Simulation summary

Within r2SCAN on r2SCAN+rVV10 geometries, a surface Y atom (bonded to 5 O, and to 2 O of the adsorbate; 1.4 Å below the adsorbate-free surface's top heavy atom) beside reacted hexafluoroacetylacetone (enol) (split into C5HF6O2 (on Y) and H (on O)) on fluorinated bixbyite Y2O3(111), with 3.1 bridging F per nm² (coverage 0.52 per nm²) (remark: other products may be lower) is found to have an initial-state Bader charge of Y (no core hole) of 2.24 e and a Bader charge of Y with the core hole (hole charge included) of 2.57 e. Within r2SCAN, Y interstitial in a-Ta₃N₅ (charge: +3, configurational average over supercells) (remark: a learned potential made the glass) is found to have a Bader charge of Y at the start of migration of 2.16 e, a net spin moment at the start of migration of 0.0 Bohr magnetons, a distance between Y and the closest neighboring atom in the initial configuration for migration of 2.25 Å and a lattice strain energy of the amorphous network before the migration jump of 1.99 eV. Within r2SCAN, the La-Y pair (La(Al)–Y(Al)) in sapphire (Al₂O₃) (charge 0, atom: Y with 10 O at 2.04 to 3.06 Å, part of the defect) is found to have a ground-state partial charge on yttrium from Bader analysis of 2.16 e. Within r2SCAN, vacancy-assisted Y migration in VN (P6̄m2, #187) (on the V sublattice, in a pair with one V vacancy) (remark: a structure wasn't relaxed in its final electronic state) is found to have a Bader charge of Y in the lowest-energy configuration of 1.74 e, a μ(Y) in the lowest-energy state of 0.08 Bohr magnetons, a defect-induced volume change upon relaxation, lowest-energy state of 9.0 Å3 and a shortest Y-N distance in the lowest-energy state of 2.15 Å. Within r2SCAN, an added Y atom (bonded to 6 O at 2.16 to 2.33 Å and 1 Mo at 3.56 Å; 3.0 Å into the monoclinic HfO2(010) from the electrode's outer plane) at Y on Hf's site (3.0 Å into the monoclinic HfO2(010) from the electrode's outer plane) in a stack of m-HfO₂(010) between two Mo(110) contacts (5.6 extra O/nm²) (remark: one small model of the interface; atoms move off their sites) is found to have a ground-state atoms-in-molecules (AIM) charge on Y of 2.19 e and an increase in electron population on the core-hole atom from states within about 1 eV of the Fermi energy of 0.29.